| Compound | Space group | Functional | Result |
|---|---|---|---|
| Cs2Au2UTe4 | C2/m | r²SCAN+rVV10 | band centre from the Fermi level (filled shells, U 5f) -0.77 eV; electrons per atom (filled shells, Te 5s) 1.8; band centre from the Fermi level (filled shells, Te 5s) -11.14 eV; electrons per atom (filled shells, Te 5p) 4.6; band centre from the Fermi level (filled shells, Te 5p) -2.40 eV |
| Fe<sub>3</sub>Ni<sub>2</sub>P<sub>6</sub>TeO<sub>24</sub> | No. 146 | r²SCAN+U | mean Bader basin volume (Ni) 10.3 Å³; mean Bader basin volume (Fe) 7.5 Å³; mean Bader basin volume (P) 2.8 Å³; mean Bader basin volume (Te) 12.3 Å³; mean Bader basin volume (O) 15.0 Å³ |